Simulation summary

PBEsol predicts that Sr2NiCuSb2 (P-6m2) (-2.4% biaxial strain in the (0001) plane) (remark: without LO-TO splitting) has a highest zone-center phonon of 248 cm⁻¹.